We ran DFT (r2SCAN) on cubic TiAs12O20 [#197] and found that its crystallographic density Dx is 5.02 g/cm3, its ΔE vs. competing phases is 191 meV per atom and its cohesive energy (E_coh) is 4.17 eV per atom.

We ran r2SCAN+rVV10 on orthorhombic CaSbO2I [#63] and found that its crystallographic density Dx is 5.29 g/cm3, its ΔE vs. competing phases is -48 meV per atom and its cohesive energy (E_coh) is 4.50 eV per atom.

When MgSiO3 [P-1] is calculated with DFT (r2SCAN), the crystallographic density Dx is 3.20 g/cm3, the ΔE vs. competing phases is 107 meV per atom and the cohesive energy (E_coh) is 5.94 eV per atom. Experiment gives MgSiO3 (enstatite, Pbca) a density of 3.2 g/cm³ (approximate value).

When orthorhombic Ga6Ba5O14 [#36] is calculated with r2SCAN+rVV10, the crystallographic density Dx is 5.53 g/cm3, the ΔE vs. competing phases is 36 meV per atom and the cohesive energy (E_coh) is 5.32 eV per atom.

We ran r2SCAN+U on orthorhombic V3Ca5O12 [#62] and found that its crystallographic density Dx is 3.22 g/cm3, its ΔE vs. competing phases is -4 meV per atom and its DOS at EF is 0.44 per eV per atom.

We ran DFT (r2SCAN) on tetragonal Ag6BaAs2 [#123] and found that its crystallographic density Dx is 8.19 g/cm3, its ΔE vs. competing phases is 24 meV per atom, its cohesive energy (E_coh) is 3.08 eV per atom and its DOS at EF is 0.25 per eV per atom.

When cubic Cr2MgSe4 [#227] is calculated with DFT (r2SCAN), the crystallographic density Dx is 4.79 g/cm3, the ΔE vs. competing phases is -16 meV per atom and the cohesive energy (E_coh) is 3.72 eV per atom.

When tetragonal PtLa2 [#123] is calculated with DFT (r2SCAN), the crystallographic density Dx is 7.61 g/cm3, the ΔE vs. competing phases is 141 meV per atom, the cohesive energy (E_coh) is 5.29 eV per atom and the DOS at EF is 1.48 per eV per atom.

We ran DFT (r2SCAN) on Ni3Cu13 [Im-3m] and found that its crystallographic density Dx is 9.28 g/cm3, its ΔE vs. competing phases is 18 meV per atom, its cohesive energy (E_coh) is 4.02 eV per atom and its DOS at EF is 0.39 per eV per atom.

We ran DFT (r2SCAN) on trigonal Co2BiO6 [#162] and found that its crystallographic density Dx is 7.43 g/cm3, its ΔE vs. competing phases is 15 meV per atom, its cohesive energy (E_coh) is 4.30 eV per atom and its DOS at EF is 0.56 per eV per atom.

We ran DFT-PBEsol on D03 GaFe3 and found that its crystallographic density Dx is 8.66 g/cm3, its ΔE vs. competing phases is 18 meV per atom and its DOS at EF is 0.64 per eV per atom.

We ran r2SCAN+rVV10 on ScSbTe3 [R3m] and found that its crystallographic density Dx is 5.86 g/cm3, its ΔE vs. competing phases is 15 meV per atom and its cohesive energy (E_coh) is 3.67 eV per atom.

When CuCrO2 [P63/mmc] is calculated with r2SCAN+U, the crystallographic density Dx is 5.60 g/cm3 and the ΔE vs. competing phases is -59 meV per atom.

We ran DFT (r2SCAN) on orthorhombic NiMnAs [#62] and found that its crystallographic density Dx is 7.53 g/cm3, its ΔE vs. competing phases is 17 meV per atom, its cohesive energy (E_coh) is 3.98 eV per atom and its DOS at EF is 0.24 per eV per atom.

When zinc(II) selenide (ZnSe) is calculated with r2SCAN+rVV10, the crystallographic density Dx is 5.34 g/cm3, the ΔE vs. competing phases is -494 meV per atom and the cohesive energy (E_coh) is 3.02 eV per atom. Measurements on ZnSe (F-43m) find a density of 5.265 g/cm³ and a cohesive energy of 2.58 eV per atom (printed per chemical bond, four bonds per atom pair).

When K2HgSe2 [I4/mmm] is calculated with DFT (r2SCAN), the crystallographic density Dx is 3.82 g/cm3, the ΔE vs. competing phases is 6 meV per atom and the cohesive energy (E_coh) is 2.45 eV per atom.

When rutile manganese dioxide is calculated with DFT (r2SCAN), the crystallographic density Dx is 5.25 g/cm3 and the cohesive energy (E_coh) is 4.98 eV per atom. In experiments on it, the density is 5.026 g/cm³ (rutile) and the cohesive energy is 4.4716 eV per atom (tetragonal, 0 K).

We ran DFT (r2SCAN) on monoclinic Th2C2Sb [#12] and found that its crystallographic density Dx is 9.20 g/cm3, its ΔE vs. competing phases is 9 meV per atom, its cohesive energy (E_coh) is 6.65 eV per atom and its DOS at EF is 0.32 per eV per atom.

We ran DFT (r2SCAN) on monoclinic Zr4MgO9 [#12] and found that its crystallographic density Dx is 5.36 g/cm3, its ΔE vs. competing phases is 64 meV per atom and its cohesive energy (E_coh) is 7.14 eV per atom.

When tetragonal Hg2CuBS4 [#82] is calculated with DFT (r2SCAN), the crystallographic density Dx is 6.52 g/cm3, the ΔE vs. competing phases is 34 meV per atom and the cohesive energy (E_coh) is 3.16 eV per atom.

When monoclinic Fe2Ge3O8 [#12] is calculated with r2SCAN+U, the crystallographic density Dx is 5.51 g/cm3 and the ΔE vs. competing phases is 36 meV per atom.

When rhombohedral Zn7Hf6 [#166] is calculated with DFT (r2SCAN), the crystallographic density Dx is 11.32 g/cm3, the ΔE vs. competing phases is -2 meV per atom, the cohesive energy (E_coh) is 4.02 eV per atom and the DOS at EF is 0.49 per eV per atom.

We ran DFT (r2SCAN) on orthorhombic Ti3GeO8 [#65] and found that its crystallographic density Dx is 4.70 g/cm3, its ΔE vs. competing phases is 32 meV per atom and its cohesive energy (E_coh) is 6.31 eV per atom.

We ran DFT (r2SCAN) on Hf4TiN4 [I4/m] and found that its crystallographic density Dx is 12.13 g/cm3, its ΔE vs. competing phases is 53 meV per atom, its cohesive energy (E_coh) is 7.19 eV per atom and its DOS at EF is 0.40 per eV per atom.

When trigonal Al2Mg2Te2Se3 [#164] is calculated with DFT (r2SCAN), the crystallographic density Dx is 4.11 g/cm3, the ΔE vs. competing phases is 9 meV per atom and the cohesive energy (E_coh) is 3.58 eV per atom.

When monoclinic BiSb3S6 [#11] is calculated with r2SCAN+rVV10, the crystallographic density Dx is 5.10 g/cm3, the ΔE vs. competing phases is 22 meV per atom and the cohesive energy (E_coh) is 3.27 eV per atom.

When monoclinic MnSrO2 [#13] is calculated with DFT (r2SCAN), the crystallographic density Dx is 4.89 g/cm3, the ΔE vs. competing phases is 140 meV per atom and the cohesive energy (E_coh) is 5.02 eV per atom.

When O'3-sodium nickelate [#12] is calculated with r2SCAN+U, the crystallographic density Dx is 4.80 g/cm3. In experiments on NaNiO2 (C2/m), the density is 4.72 g/cm³ (monoclinic low-temperature form).

When cubic Co5LiS8 [#216] (no spin) is calculated with DFT (r2SCAN), the crystallographic density Dx is 4.43 g/cm3, the cohesive energy (E_coh) is 4.04 eV per atom and the DOS at EF is 0.672 per eV per atom.

When GdFeO3-type VYO3 is calculated with r2SCAN+U, the crystallographic density Dx is 5.53 g/cm3.

We ran DFT (r2SCAN) on tetragonal GaFe2Si [#123] and found that its crystallographic density Dx is 8.00 g/cm3, its ΔE vs. competing phases is 141 meV per atom, its cohesive energy (E_coh) is 4.27 eV per atom and its DOS at EF is 0.71 per eV per atom.

When Fe3PbSi2 [P6/mmm] is calculated with DFT (r2SCAN), the crystallographic density Dx is 7.91 g/cm3, the ΔE vs. competing phases is 275 meV per atom, the cohesive energy (E_coh) is 4.29 eV per atom and the DOS at EF is 0.47 per eV per atom.